compound & symmetry & system & method & remark & result \\
\hline
ZnInGaO$_{4}$ & R3m, No. 160 & Sc-for-Zn substitution, orientationally averaged, ordered configuration, 1×10²⁰ cm⁻³ defects in the +1 charge state, without scattering by free carriers & HSE06 (partly with r²SCAN force constants) + T-matrix and Boltzmann transport & the same calculation in r2SCAN missed its lab check on dopants that give free carriers; the defect's scattering is probably a little low; the real, disordered material conducts heat much less well; probably a little high, from the phonon mesh & reduction of the lattice thermal conductivity at 300 K 4.5 %; added thermal resistivity at 300 K 1.8 m K/kW \\
a-SiO$_{2}$ (4.1 OH/nm²) & - & tricarbonyl(trimethylenemethane)ruthenium adsorbed on a full inhibitor layer of butanoic acid (bound by nPrCOOH + OH* → C4H7O2* + H2O; 3.4 per nm²), less one molecule per cell,, A = 1.45 nm² per cell & HSE06-D3(BJ)//r²SCAN+rVV10 & not checked against measurements; one patch of a glass that a learned potential made; the slab has a lower form & molecular adsorption energy (negative if bound) -0.62 eV \\